Simulation summary

| crystal | space group | system | method | remark | result |
|---|---|---|---|---|---|
| Ruddlesden-Popper Sr$_2$ZrO$_4$ | I4/mmm, no. 139 | -4.5% isotropic strain within the (001) plane | PET-OMat-S (machine-learned potential) | - | E$_{strain}$ 56.67 meV atom⁻¹; mean in-plane normal stress in the tension-positive convention -14.09 GPa |
| cubic SrTiO3 | Pm-3m | -1.5% uniaxial strain along [111] | r2SCAN | - | E$_{strain}$ 2.722 meV atom⁻¹; axial stress under uniaxial loading (tensile positive) -4.643 GPa |
| CrTiHfN$_3$ | Imm2, no. 44 | +2% biaxial strain parallel to (001), zero out-of-plane strain | PET-OMat-S (machine-learned potential) | - | E$_{strain}$ 13.49 meV atom⁻¹; mean in-plane normal stress in the tension-positive convention 10.13 GPa |
| Mg$_2$ZnO$_3$ | I4/mmm, no. 139 | +1.6% uniaxial strain parallel to [100] | SevenNet-0 (machine-learned potential) | - | E$_{strain}$ 1.639 meV atom⁻¹; axial stress under uniaxial loading (tensile positive) 3.360 GPa |
| LiCoF4 | P21/c | -1% uniaxial strain along [100] | MACE-MPA-0 (machine-learned potential) | not the ground state | E$_{strain}$ 0.191 meV atom⁻¹; axial stress under uniaxial loading (tensile positive) -0.547 GPa |
| Al4SbAs3 | P-43m | +2.25% biaxial strain in the (001) plane | PET-MAD-S 1.6 (machine-learned potential) | - | E$_{strain}$ 6.835 meV atom⁻¹; mean in-plane normal stress in the tension-positive convention 2.001 GPa |
| sulphotsumoite (Bi$_3$Te$_2$S) | - | -2.4% biaxial strain parallel to (0001), zero out-of-plane strain | PBE+D3(BJ) | - | E$_{strain}$ 12.57 meV atom⁻¹; mean in-plane normal stress in the tension-positive convention -2.818 GPa |
| ordered Mg$_{0.5}$Zn$_{0.5}$Se | P3m1, no. 156 | +1.6% biaxial strain parallel to (0001), zero out-of-plane strain | PBEsol | - | E$_{strain}$ 3.917 meV atom⁻¹; mean in-plane normal stress in the tension-positive convention 1.882 GPa |